Simulation summary

Q: What does r2SCAN+rVV10 give for a full inhibitor layer of 1,2-ethanedithiol (bound by ethanedithiol → C2H5S2* + ½ H2) on bare Cu(111) (1.48 nm² cell, 6.1 molecules per nm²)?
A: The work function Φ is 4.55 eV.

Q: What does transition-state theory on r2SCAN+rVV10 give for H2 adsorbed on surface-methylated a-SiO₂ mimicking SiOCH (per nm²: 2.8 Si-CH₃, 1.4 OH) with O-WF₅* grafted by reaction of WF₆ at O-H* (byproduct HF) (1.45 nm² cell) (remark: not checked against measurements; one patch of a glass that a learned potential made; the slab may have a lower form)?
A: The log10 of the frequency factor for molecular desorption in s⁻¹ at 250 °C is 12.4, the log10 of the rate coefficient for molecular desorption in s⁻¹ at 150 °C is 12.5, the log10 of the rate coefficient for molecular desorption in s⁻¹ at 250 °C is 12.5, the log10 of the rate coefficient for molecular desorption in s⁻¹ at 350 °C is 12.5 and the log10 of the rate coefficient for molecular desorption in s⁻¹ at 450 °C is 12.4.